tetragonal Cu₃AuSc₄ (space group P4/mmm) was studied in DFT (PBEsol), where its stiffness matrix element C33 equals 147.1 GPa, its stiffness matrix element C44 equals 54.89 GPa, its Poisson's ratio (Voigt–Reuss–Hill average) equals 0.316, its longitudinal sound velocity vl (polycrystalline) equals 4.847 km/s, its S-wave velocity of the polycrystalline material equals 2.514 km/s and its elastic-constant Debye temperature TD equals 324.8 K.
Within DFT (PBEsol), trigonal V₂Ta₃CN₄ (space group P3m1) is found to have a stiffness matrix element C33 of 854.9 GPa, a stiffness matrix element C44 of 213.8 GPa, a Poisson's ratio (Voigt–Reuss–Hill average) of 0.222, a longitudinal sound velocity vl (polycrystalline) of 7.367 km/s, a S-wave velocity of the polycrystalline material of 4.402 km/s and an elastic-constant Debye temperature TD of 675.2 K.
Within HSE06 hybrid DFT, tetragonal Au₃PdTi₂ (space group P4mm) is found to have a stiffness matrix element C33 of 308.9 GPa, a stiffness matrix element C44 of 78.20 GPa and a Poisson's ratio (Voigt–Reuss–Hill average) of 0.330.
rhombohedral CdLiP (space group R3̄m) was studied in DFT (PBEsol), where its stiffness matrix element C33 equals 88.69 GPa, its stiffness matrix element C44 equals 28.19 GPa, its Poisson's ratio (Voigt–Reuss–Hill average) equals 0.238, its longitudinal sound velocity vl (polycrystalline) equals 4.713 km/s, its S-wave velocity of the polycrystalline material equals 2.763 km/s and its elastic-constant Debye temperature TD equals 344.1 K.
Within DFT (PBEsol), tetragonal SnCuY (space group P4/nmm) is found to have a stiffness matrix element C33 of 143.5 GPa, a stiffness matrix element C44 of 31.29 GPa, an isotropically averaged Drude plasma energy of 3.236 eV, an ab-plane unscreened plasma frequency of 3.523 eV, a c-axis Drude plasma frequency of 2.567 eV and a (ρλ)_avg over directions of 25.63 10⁻¹⁶ Ω m².
rhombohedral MoW₄Ta₂ (space group R3̄m) was studied in DFT (PBEsol), where its stiffness matrix element C33 equals 416.7 GPa, its stiffness matrix element C44 equals 137.4 GPa, its Poisson's ratio (Voigt–Reuss–Hill average) equals 0.306, its longitudinal sound velocity vl (polycrystalline) equals 5.074 km/s, its S-wave velocity of the polycrystalline material equals 2.680 km/s and its elastic-constant Debye temperature TD equals 353.3 K.
TiAlCu2 (space group P4/nmm) was studied in DFT (PBEsol), where its stiffness matrix element C33 equals 143.7 GPa, its stiffness matrix element C44 equals 102.7 GPa, its Poisson's ratio (Voigt–Reuss–Hill average) equals 0.362, its longitudinal sound velocity vl (polycrystalline) equals 5.606 km/s, its S-wave velocity of the polycrystalline material equals 2.610 km/s and its elastic-constant Debye temperature TD equals 368.5 K.
TiRhAl (space group P63/mmc) was studied in DFT (PBEsol), where its stiffness matrix element C33 equals 288.5 GPa, its stiffness matrix element C44 equals 28.01 GPa, its Poisson's ratio (Voigt–Reuss–Hill average) equals 0.358, its longitudinal sound velocity vl (polycrystalline) equals 6.000 km/s, its S-wave velocity of the polycrystalline material equals 2.823 km/s and its elastic-constant Debye temperature TD equals 388.7 K.
trigonal Cu₂CdSrAs₂ (space group P3̄m1) was studied in r2SCAN meta-GGA, where its stiffness matrix element C33 equals 86.29 GPa, its stiffness matrix element C44 equals 9.98 GPa, its Poisson's ratio (Voigt–Reuss–Hill average) equals 0.383, its longitudinal sound velocity vl (polycrystalline) equals 3.806 km/s, its S-wave velocity of the polycrystalline material equals 1.659 km/s and its elastic-constant Debye temperature TD equals 206.5 K.
Ca2IrCuC (space group P4/mmm) was studied in DFT (PBEsol), where its stiffness matrix element C33 equals 449.9 GPa, its stiffness matrix element C44 equals 23.02 GPa, its Poisson's ratio (Voigt–Reuss–Hill average) equals 0.272, its longitudinal sound velocity vl (polycrystalline) equals 4.859 km/s, its S-wave velocity of the polycrystalline material equals 2.719 km/s and its elastic-constant Debye temperature TD equals 337.2 K.
Within SG4, trigonal sodium hexafluorostannate (space group P3̄1m) is found to have a stiffness matrix element C33 of 64.39 GPa, a stiffness matrix element C44 of 29.99 GPa, a Poisson's ratio (Voigt–Reuss–Hill average) of 0.268, a longitudinal sound velocity vl (polycrystalline) of 4.328 km/s, a S-wave velocity of the polycrystalline material of 2.437 km/s and an elastic-constant Debye temperature TD of 334.3 K.
hexagonal AgTi₃N (space group P6₃/mmc) was studied in DFT (PBEsol), where its stiffness matrix element C33 equals 299.9 GPa, its stiffness matrix element C44 equals 56.60 GPa, its Poisson's ratio (Voigt–Reuss–Hill average) equals 0.279, its longitudinal sound velocity vl (polycrystalline) equals 6.277 km/s, its S-wave velocity of the polycrystalline material equals 3.473 km/s and its elastic-constant Debye temperature TD equals 479.1 K.
Zr2NiIn (space group P4/mmm) was studied in DFT (PBEsol), where its stiffness matrix element C33 equals 162.9 GPa, its stiffness matrix element C44 equals 41.84 GPa, its Poisson's ratio (Voigt–Reuss–Hill average) equals 0.361, its longitudinal sound velocity vl (polycrystalline) equals 4.597 km/s, its S-wave velocity of the polycrystalline material equals 2.146 km/s and its elastic-constant Debye temperature TD equals 272.2 K.
BaCd2O3 (space group P-3m1) was studied in optPBE-vdW, where its stiffness matrix element C33 equals 148.4 GPa, its stiffness matrix element C44 equals 34.76 GPa, its Poisson's ratio (Voigt–Reuss–Hill average) equals 0.363, its longitudinal sound velocity vl (polycrystalline) equals 4.406 km/s, its S-wave velocity of the polycrystalline material equals 2.045 km/s and its elastic-constant Debye temperature TD equals 272.3 K.
Within DFT (PBEsol), tetragonal AuRbH₃ (space group I4/mmm) is found to have a stiffness matrix element C33 of 34.14 GPa, a stiffness matrix element C44 of 13.52 GPa, a maximum zone-centre phonon frequency ω_max of the modelled cell of 1885 cm⁻¹, a Poisson's ratio (Voigt–Reuss–Hill average) of 0.238, a longitudinal sound velocity vl (polycrystalline) of 2.311 km/s and a S-wave velocity of the polycrystalline material of 1.356 km/s.
Within DFT (PBEsol), rhombohedral Ga₂In₂P₃Sb (space group R3m) is found to have a stiffness matrix element C33 of 128.8 GPa, a stiffness matrix element C44 of 30.91 GPa, a Poisson's ratio (Voigt–Reuss–Hill average) of 0.278, an estimated Vickers hardness (empirical correlation) of 5.113 GPa, a longitudinal sound velocity vl (polycrystalline) of 4.748 km/s and a S-wave velocity of the polycrystalline material of 2.634 km/s.
rhombohedral Ga₄AlAsBi₄ (space group R3m) was studied in DFT (PBEsol), where its stiffness matrix element C33 equals 85.79 GPa, its stiffness matrix element C44 equals 20.30 GPa, its Poisson's ratio (Voigt–Reuss–Hill average) equals 0.285, its longitudinal sound velocity vl (polycrystalline) equals 3.340 km/s, its S-wave velocity of the polycrystalline material equals 1.830 km/s and its elastic-constant Debye temperature TD equals 195.7 K.
tetragonal CuAg₉ (space group P4/mmm) was studied in DFT (PBEsol), where its stiffness matrix element C33 equals 147.8 GPa, its stiffness matrix element C44 equals 58.10 GPa, its Poisson's ratio (Voigt–Reuss–Hill average) equals 0.360, its longitudinal sound velocity vl (polycrystalline) equals 4.036 km/s, its S-wave velocity of the polycrystalline material equals 1.890 km/s and its elastic-constant Debye temperature TD equals 250.8 K.
Within DFT (PBEsol), tetragonal Lu₂N (space group I4₁/amd) is found to have a stiffness matrix element C33 of 146.4 GPa, a stiffness matrix element C44 of 74.16 GPa, a Poisson's ratio (Voigt–Reuss–Hill average) of 0.233, a longitudinal sound velocity vl (polycrystalline) of 4.184 km/s, a S-wave velocity of the polycrystalline material of 2.469 km/s and an elastic-constant Debye temperature TD of 310.5 K.
rhombohedral ReV₃Ta₂ (space group R3̄m) was studied in DFT (PBEsol), where its stiffness matrix element C33 equals 398.4 GPa, its stiffness matrix element C44 equals 113.2 GPa, its Poisson's ratio (Voigt–Reuss–Hill average) equals 0.315, its longitudinal sound velocity vl (polycrystalline) equals 5.435 km/s, its S-wave velocity of the polycrystalline material equals 2.826 km/s and its elastic-constant Debye temperature TD equals 382.0 K.
TiSiC2 (space group R3m) was studied in DFT-LDA, where its stiffness matrix element C33 equals 410.6 GPa, its stiffness matrix element C44 equals 22.91 GPa and its Poisson's ratio (Voigt–Reuss–Hill average) equals 0.353.
hexagonal Cu₂SrSi (space group P6₃/mmc) was studied in DFT (PBEsol), where its stiffness matrix element C33 equals 105.5 GPa, its stiffness matrix element C44 equals 16.01 GPa, its Poisson's ratio (Voigt–Reuss–Hill average) equals 0.290, its longitudinal sound velocity vl (polycrystalline) equals 4.676 km/s, its S-wave velocity of the polycrystalline material equals 2.542 km/s and its elastic-constant Debye temperature TD equals 315.8 K.
trigonal Sr₂BaS₃ (space group P3̄m1) was studied in DFT (PBEsol), where its stiffness matrix element C33 equals 82.48 GPa, its stiffness matrix element C44 equals 40.20 GPa, its Poisson's ratio (Voigt–Reuss–Hill average) equals 0.246, its longitudinal sound velocity vl (polycrystalline) equals 4.795 km/s, its S-wave velocity of the polycrystalline material equals 2.784 km/s and its elastic-constant Debye temperature TD equals 301.8 K.
Within DFT (PBEsol), tetragonal GaScLi₂S₄ (space group I4̄) is found to have a stiffness matrix element C33 of 56.51 GPa, a stiffness matrix element C44 of 19.12 GPa, a Poisson's ratio (Voigt–Reuss–Hill average) of 0.354, a longitudinal sound velocity vl (polycrystalline) of 4.857 km/s, a S-wave velocity of the polycrystalline material of 2.309 km/s and an elastic-constant Debye temperature TD of 279.8 K.